According to r2SCAN, Sc<sub>6</sub>Cu<sub>5</sub>Al (Cmmm) has a reflectance (450 nm) of 38 %, a reflectance (550 nm) of 41 %, a reflectance (633 nm) of 45 % and a reflectance (650 nm) of 46 %.